compound; system; functional; remark; result
rearranged form of amorphous SiO2 with OH, then modified (added HF: 0.7 per nm²); recoil ejection of SiF(OH) from the surface, kick along the outward normal to the group SiF(OH) as a whole, which has 2 Si-O bonds to the surface and whose Si lies 2.58 Å below the highest atom, 1.45 nm² cell at 0 K; r²SCAN+rVV10 on r²SCAN geometries; "not checked against measurements; a learned potential made the glass"; frozen-fragment dissociation energy for loss of neutral SiF(OH) 11.21 eV
initially bare amorphous HfO2 surface modified by 10.0 added HCl per nm²; recoil ejection of HCl from the surface, centre-of-mass kick of HCl away from the surface along its normal, not covalently bonded, Cl lying 1.31 Å below the highest atom, 1.19 nm² cell, 0 K; HSE06 on r²SCAN geometries; "not checked against measurements; a learned potential made the glass"; frozen-fragment dissociation energy for loss of neutral HCl 0.28 eV
Si(111) with an on-top Cl monolayer (one per top Si) in which F replaces Cl at an areal density of 0.9 nm⁻²; recoil ejection of F from the surface, F bonded to 1 surface Si atom and 0.46 Å lower than the highest atom, initial velocity along the outward normal, 1.15 nm² supercell, T = 0 K; PBEsol on r²SCAN geometries; the same calculation in r2SCAN missed its lab check on differences between elements' cohesive energies; energy to remove a neutral F atom to infinity without relaxation 6.09 eV
initially bare Al(111), then modified (added O: 3.6 per nm²); recoil ejection of AlO from the surface, kick along the outward normal to the group AlO as a whole with ligands that it shared with its neighbours, which has 6 Al-Al, 1 Al-O and 2 O-Al bonds to the surface and whose Al lies 0.61 Å below the highest atom, 0.83 nm² cell at 0 K; DFT-r2SCAN; this method missed its lab check on differences between elements' cohesive energies; frozen-fragment dissociation energy for loss of neutral AlO 7.90 eV